According to PBE0-D3(BJ)/SMD//B3LYP-D4, the H3PO4-assisted Si(NH2)2(OH)-N(SiH3)2 + H2O reaction (aqueous Si–N cleavage, silicon nitride cluster model) (associative pathway, 3 additional explicit waters, etchant concentration 1 mol/L) (remark: this method missed its lab check) has a Gibbs free energy of association of the separated reactants into the reactant complex at 25 °C of -9.0 kJ mol⁻¹, a Gibbs free energy of the first transition state (Si-O bond formation) relative to the separated reactants at 25 °C of 0.6 kJ mol⁻¹, a relative Gibbs energy of intermediate 1 (adduct, 25 °C, separated reactants = 0) of -32.9 kJ mol⁻¹, a ΔG of TS2 vs. separated reactants (H transfer, 25 °C) of -16.9 kJ mol⁻¹, a Gibbs free energy of the second intermediate (adduct) relative to the separated reactants at 25 °C of -56.8 kJ mol⁻¹ and a Gibbs energy ΔG of transition state 3 (silicon–oxygen bond formation) at 25 °C with respect to the reactants at infinite separation of -35.2 kJ mol⁻¹.